First-principles data

Task: estimate the HSE06 result for La2YScP4 in P2/m.
Answer: calculated band gap 0.0 eV

Q: What does r2SCAN give for Ag2SbS3 in Immm?
A: The reflectance (450 nm) is 45 %, the reflectance (550 nm) is 34 %, the reflectance (633 nm) is 35 % and the reflectance (650 nm) is 35 %.